First-principles data

When ScAgCd2 (space group Fm-3m, #225) is calculated with LDA, the incompressibility is 112 GPa.
We ran SevenNet-0 (machine-learned potential) on MoCu3RuNi3 (space group Aem2, #39) and found that its incompressibility is 199 GPa.
We ran PET-OMat-S (machine-learned potential) on Al and found that its incompressibility is 76 GPa. Experiment gives Al (Fm-3m) a bulk modulus of 70 GPa.
When Ba3CaTi4O10 (space group I4/mmm, #139) (on the lattice of Ba3EuTi4O10) is calculated with MACE-MPA-0 (machine-learned potential), the incompressibility is 111 GPa.
We ran r2SCAN on Cu3IrZn8 (space group Pm-3m, #221) and found that its incompressibility is 93 GPa.
We ran MACE-MPA-0 (machine-learned potential) on NaBaPbNbO6 (space group F-43m, #216) and found that its incompressibility is 129 GPa.
When In4AlP3As2 (space group I-4m2, #119) is calculated with MACE-MPA-0 (machine-learned potential), the incompressibility is 66 GPa.
When Mg4Pd3Zn (space group R-3m, #166) is calculated with r2SCAN, the incompressibility is 91 GPa.